Simulation summary

Compound & Symmetry & Functional & Result & expt. \\
\hline
FeAu$_{3}$O$_{6}$ & No. 12 & r2SCAN+U shifted to the HSE06 gap & long-wavelength index of refraction 2.56; high-frequency dielectric constant 6.56; 589 nm refractive index 2.76; birefringence Δn at long wavelengths 0.498; birefringence (λ = 589 nm) 0.586; photon energy at which the direct absorption coefficient reaches 1 μm⁻¹ 2.69 eV & - \\
Na2ScTiS4 & P2/m & r2SCAN shifted to the HSE06 gap & long-wavelength index of refraction 2.45; high-frequency dielectric constant 6.01; 589 nm refractive index 3.21; birefringence Δn at long wavelengths 0.372; birefringence (λ = 589 nm) 2.230; photon energy at which the direct absorption coefficient reaches 1 μm⁻¹ 1.97 eV & - \\
Rb$_{3}$PdF$_{6}$ & No. 14 & r2SCAN shifted to the HSE06 gap & long-wavelength index of refraction 1.53; high-frequency dielectric constant 2.35; 589 nm refractive index 1.55; birefringence Δn at long wavelengths 0.010; birefringence (λ = 589 nm) 0.003; Abbe's number 33 & - \\
In$_{2}$SeS & No. 160 & r2SCAN+rVV10 shifted to the HSE06 gap & long-wavelength index of refraction 3.48; high-frequency dielectric constant 12.1; 589 nm refractive index 4.69; birefringence Δn at long wavelengths 0.418; birefringence (λ = 589 nm) 0.940; photon energy at which the direct absorption coefficient reaches 1 μm⁻¹ 1.28 eV & - \\
K$_{2}$LaNpTe$_{4}$ & No. 10 & r2SCAN+rVV10 shifted to the HSE06 gap & long-wavelength index of refraction 2.46; high-frequency dielectric constant 6.07; 589 nm refractive index 2.90; birefringence Δn at long wavelengths 0.249; birefringence (λ = 589 nm) 0.666; photon energy at which the direct absorption coefficient reaches 1 μm⁻¹ 1.86 eV & - \\
SrZnSn(PO$_{4}$)$_{2}$ & No. 2 & r2SCAN shifted to the HSE06 gap & long-wavelength index of refraction 1.77; high-frequency dielectric constant 3.12; 589 nm refractive index 1.80; birefringence Δn at long wavelengths 0.046; birefringence (λ = 589 nm) 0.056; Abbe's number 30 & - \\
barium titanate (BaTiO$_{3}$) & No. 164 & r2SCAN shifted to the HSE06 gap & long-wavelength index of refraction 2.22; high-frequency dielectric constant 4.91; 589 nm refractive index 2.30; birefringence Δn at long wavelengths 0.039; birefringence (λ = 589 nm) 0.044; Abbe's number 19 & BaTiO3 (P4mm): refractive index 2.4 (average index), electronic permittivity 5.76 (approximate, square of visible refractive index 2.4), size of the birefringence 0.07 (single crystal) \\
CuAlTeSe & I212121 & r2SCAN shifted to the HSE06 gap & long-wavelength index of refraction 2.69; high-frequency dielectric constant 7.25; 589 nm refractive index 2.97; birefringence Δn at long wavelengths 0.013; birefringence (λ = 589 nm) 0.023; photon energy at which the direct absorption coefficient reaches 1 μm⁻¹ 1.91 eV & - \\
Mg$_{5}$(CO$_{3}$)$_{4}$(OH)$_{2}$·4H$_{2}$O & No. 14 & r2SCAN+rVV10 shifted to the HSE06 gap & long-wavelength index of refraction 1.54; high-frequency dielectric constant 2.36; 589 nm refractive index 1.55; birefringence Δn at long wavelengths 0.031; birefringence (λ = 589 nm) 0.033; Abbe's number 75 & refractive index 1.527 (hydromagnesite, single crystal, at 589 nm) \\
Cs$_{2}$LiBiCl$_{6}$ & No. 225 & r2SCAN+rVV10 shifted to the HSE06 gap & long-wavelength index of refraction 1.87; high-frequency dielectric constant 3.48; 589 nm refractive index 1.91; Abbe's number 25; photon energy at which the direct absorption coefficient reaches 1 μm⁻¹ 4.92 eV; theoretical absorption threshold measured from the band-gap energy 0.39 eV & - \\
K$_{2}$SrCeSe$_{4}$ & No. 10 & r2SCAN+rVV10 shifted to the HSE06 gap & long-wavelength index of refraction 2.28; high-frequency dielectric constant 5.18; 589 nm refractive index 2.68; birefringence Δn at long wavelengths 0.218; birefringence (λ = 589 nm) 0.502; photon energy at which the direct absorption coefficient reaches 1 μm⁻¹ 2.09 eV & - \\
CsRbTc2O8 & R-3m & r2SCAN shifted to the HSE06 gap & long-wavelength index of refraction 1.85; high-frequency dielectric constant 3.44; 589 nm refractive index 1.90; birefringence Δn at long wavelengths 0.005; birefringence (λ = 589 nm) 0.004; Abbe's number 24 & - \\
K$_{2}$TlPuO$_{6}$ & No. 225 & r2SCAN shifted to the HSE06 gap & long-wavelength index of refraction 2.36; high-frequency dielectric constant 5.57; 589 nm refractive index 2.61; photon energy at which the direct absorption coefficient reaches 1 μm⁻¹ 2.46 eV; theoretical absorption threshold measured from the band-gap energy 0.36 eV; photon energy at which the direct absorption coefficient reaches 10 μm⁻¹ 2.91 eV & - \\
antifluorite K2PtCl6 & Fm-3m & r2SCAN+rVV10 shifted to the HSE06 gap & long-wavelength index of refraction 1.93; high-frequency dielectric constant 3.71; 589 nm refractive index 2.00; Abbe's number 17; photon energy at which the direct absorption coefficient reaches 1 μm⁻¹ 3.58 eV; theoretical absorption threshold measured from the band-gap energy 0.51 eV & refractive index 1.825 (cubic, at 589 nm, approximate value) \\
KPdZrF$_{7}$ & No. 52 & r2SCAN shifted to the HSE06 gap & long-wavelength index of refraction 1.57; high-frequency dielectric constant 2.46; 589 nm refractive index 1.59; birefringence Δn at long wavelengths 0.061; birefringence (λ = 589 nm) 0.070; Abbe's number 42 & - \\
Fr$_{2}$MgF$_{4}$ & No. 139 & r2SCAN shifted to the HSE06 gap with spin–orbit coupling & long-wavelength index of refraction 1.59; high-frequency dielectric constant 2.53; 589 nm refractive index 1.60; birefringence Δn at long wavelengths 0.001; birefringence (λ = 589 nm) 0.001; Abbe's number 72 & - \\
Ba2CuTeO6 & No. 139 & r2SCAN shifted to the HSE06 gap & long-wavelength index of refraction 2.09; high-frequency dielectric constant 4.37; 589 nm refractive index 2.19; birefringence Δn at long wavelengths 0.134; birefringence (λ = 589 nm) 0.181; Abbe's number 12 & - \\
Na$_{2}$TlYBr$_{6}$ & No. 146 & r2SCAN+rVV10 shifted to the HSE06 gap & long-wavelength index of refraction 1.85; high-frequency dielectric constant 3.41; 589 nm refractive index 1.90; birefringence Δn at long wavelengths 0.012; birefringence (λ = 589 nm) 0.012; Abbe's number 24 & - \\
LaSmCr2O8 & I-4m2 & r2SCAN+U shifted to the HSE06 gap & long-wavelength index of refraction 2.03; high-frequency dielectric constant 4.14; 589 nm refractive index 2.11; birefringence Δn at long wavelengths 0.139; birefringence (λ = 589 nm) 0.123; photon energy at which the direct absorption coefficient reaches 1 μm⁻¹ 2.33 eV & - \\
Na$_{2}$MnRh$_{2}$Se$_{6}$ & No. 12 & r2SCAN shifted to the HSE06 gap & long-wavelength index of refraction 3.67; high-frequency dielectric constant 13.4; 589 nm refractive index 3.59; birefringence Δn at long wavelengths 0.970; birefringence (λ = 589 nm) 1.072; photon energy at which the direct absorption coefficient reaches 1 μm⁻¹ 0.85 eV & - \\
Cs$_{2}$Li$_{2}$CoO$_{4}$ & No. 2 & r2SCAN+U shifted to the HSE06 gap & long-wavelength index of refraction 1.87; high-frequency dielectric constant 3.50; 589 nm refractive index 1.95; birefringence Δn at long wavelengths 0.076; birefringence (λ = 589 nm) 0.095; Abbe's number 14 & - \\
K$_{2}$NpTe$_{3}$ & No. 12 & r2SCAN+rVV10 shifted to the HSE06 gap & long-wavelength index of refraction 2.51; high-frequency dielectric constant 6.28; 589 nm refractive index 3.16; birefringence Δn at long wavelengths 0.219; birefringence (λ = 589 nm) 0.887; photon energy at which the direct absorption coefficient reaches 1 μm⁻¹ 1.81 eV & - \\
CsCaAsO$_{4}$ & No. 11 & r2SCAN shifted to the HSE06 gap & long-wavelength index of refraction 1.66; high-frequency dielectric constant 2.74; 589 nm refractive index 1.67; birefringence Δn at long wavelengths 0.035; birefringence (λ = 589 nm) 0.036; Abbe's number 54 & - \\
spinel magnesium scandium sulfide & - & r2SCAN shifted to the HSE06 gap & long-wavelength index of refraction 2.38; high-frequency dielectric constant 5.66; 589 nm refractive index 2.54; photon energy at which the direct absorption coefficient reaches 1 μm⁻¹ 2.95 eV; theoretical absorption threshold measured from the band-gap energy 0.32 eV; photon energy at which the direct absorption coefficient reaches 10 μm⁻¹ 3.62 eV & - \\
Bi$_{2}$Te$_{2}$BrCl & No. 156 & r2SCAN+rVV10 shifted to the HSE06 gap & long-wavelength index of refraction 3.05; high-frequency dielectric constant 9.31; 589 nm refractive index 3.62; birefringence Δn at long wavelengths 0.283; birefringence (λ = 589 nm) 0.516; photon energy at which the direct absorption coefficient reaches 1 μm⁻¹ 2.04 eV & - \\
NaRhSi2O6 & C2/c & r2SCAN shifted to the HSE06 gap & long-wavelength index of refraction 1.85; high-frequency dielectric constant 3.41; 589 nm refractive index 1.89; birefringence Δn at long wavelengths 0.012; birefringence (λ = 589 nm) 0.015; Abbe's number 30 & - \\
CsPaSe2Cl & P21/m & r2SCAN+rVV10 shifted to the HSE06 gap & long-wavelength index of refraction 2.02; high-frequency dielectric constant 4.10; 589 nm refractive index 2.12; birefringence Δn at long wavelengths 0.215; birefringence (λ = 589 nm) 0.267; photon energy at which the direct absorption coefficient reaches 1 μm⁻¹ 2.43 eV & - \\
NaAgPuS$_{3}$ & No. 11 & r2SCAN shifted to the HSE06 gap & long-wavelength index of refraction 2.72; high-frequency dielectric constant 7.37; 589 nm refractive index 2.46; birefringence Δn at long wavelengths 0.762; birefringence (λ = 589 nm) 0.323; photon energy at which the direct absorption coefficient reaches 1 μm⁻¹ 1.25 eV & - \\
CaCr2Se4 & P2/m & r2SCAN shifted to the HSE06 gap & long-wavelength index of refraction 2.87; high-frequency dielectric constant 8.25; 589 nm refractive index 3.25; birefringence Δn at long wavelengths 0.267; birefringence (λ = 589 nm) 0.649; photon energy at which the direct absorption coefficient reaches 1 μm⁻¹ 1.70 eV & - \\
ScAsTe & No. 62 & r2SCAN shifted to the HSE06 gap & long-wavelength index of refraction 4.84; high-frequency dielectric constant 23.4; 589 nm refractive index 4.71; birefringence Δn at long wavelengths 0.813; birefringence (λ = 589 nm) 0.610; photon energy at which the direct absorption coefficient reaches 1 μm⁻¹ 0.61 eV & - \\
Cs$_{2}$TlSb & No. 44 & r2SCAN+rVV10 shifted to the HSE06 gap & long-wavelength index of refraction 3.22; high-frequency dielectric constant 10.4; 589 nm refractive index 2.58; birefringence Δn at long wavelengths 1.073; birefringence (λ = 589 nm) 0.909; photon energy at which the direct absorption coefficient reaches 1 μm⁻¹ 0.89 eV & - \\
K$_{2}$BaSiTe$_{4}$ & No. 121 & r2SCAN+rVV10 shifted to the HSE06 gap & long-wavelength index of refraction 2.42; high-frequency dielectric constant 5.84; 589 nm refractive index 2.64; birefringence Δn at long wavelengths 0.066; birefringence (λ = 589 nm) 0.080; photon energy at which the direct absorption coefficient reaches 1 μm⁻¹ 2.80 eV & - \\